First-principles data

compound	method	remark	activation barrier from the adsorbed reactant [eV]
decomposition of adsorbed SiCl(CH₃)₃ to adsorbed SiCl(CH₃)₂ and adsorbed CH₃ on the Mo(110) surface	RPBE//rev-vdW-DF2	the path may rise further; only an estimate, as no saddle converged; a reactant or product has no intact minimum; further bonds break past the saddle; the reactant is unbound in this method, so this means little	0.79